Calculated properties

evGW@r2SCAN gives tetragonal AgO2Rb5Se (P4/mmm, No. 123) (at the lattice parameters of Rb5AgO2Te) a calculated band gap of 3.34 eV.

r2SCAN meta-GGA predicts that cubic CoPdTi6 (Pm-3, No. 200) has a calculated band gap of 0.00 eV.

BEEF-vdW gives tetragonal Al3Ru2 (I4/mmm, No. 139) (under 2.5 GPa) a calculated band gap of 0.00 eV.

HISS gives Ba2Au6Tl5In (Pm) a calculated band gap of 0.00 eV.

PBEsol+DMFT predicts that Heusler FeCo2Ge (Fm-3m) (-1% biaxial strain in the (110) plane) has a calculated band gap of 0.00 eV.

TM predicts that cubic FeMnMoZn (F-43m, No. 216) (at the lattice parameters of MoMnFeAl) has a calculated band gap of 0.00 eV.

HSE06 hybrid DFT predicts that monoclinic Mg4NiO5 (C2/m, No. 12) (moments aligned in the same direction) has a calculated band gap of 5.21 eV.

HSE06 hybrid DFT gives D019 AlTi3 (biaxial ε∥ = -2.4%, (10-10) plane) a calculated band gap of 0.00 eV. Experiment gives unstrained AlTi3 (P63/mmc) a band gap of 0 eV (metallic, no gap).